Calculated properties

1. AgC2N3 (space group Pnma): DFT (r2SCAN) lowest zone-center optical phonon frequency (negative if imaginary) -42.92 cm-1, average ε∞ 3.432, mean long-wavelength refractive index 1.853
2. TiNb2Si2C5 (space group P3m1, No. 156): DFT (r2SCAN) lowest zone-center optical phonon frequency (negative if imaginary) 57.35 cm-1
3. D019 MoIr3: DFT (r2SCAN) lowest zone-center optical phonon frequency (negative if imaginary) 101.0 cm-1
4. Hf2N2Se (space group Immm, No. 71): MACE-MPA-0 (machine-learned potential) lowest zone-center optical phonon frequency (negative if imaginary) 32.35 cm-1
5. Sr3BAsO3 (space group P63/mmc, No. 194): SevenNet-l3i5 (machine-learned potential) lowest zone-center optical phonon frequency (negative if imaginary) 56.32 cm-1
6. MoRhCu2 (space group P4/mmm, No. 123): hybrid DFT (HSE06) (remark: doubtful: it relaxed to a cell whose proportions differ from the given one's by over 8%) lowest zone-center optical phonon frequency (negative if imaginary) 112.3 cm-1
7. stannic selenide (space group R-3m, No. 166), at 6 GPa: r2SCAN+rVV10 lowest zone-center optical phonon frequency (negative if imaginary) 117.0 cm-1
8. TiV4W (space group F-43m, No. 216): DFT (r2SCAN) lowest zone-center optical phonon frequency (negative if imaginary) 147.3 cm-1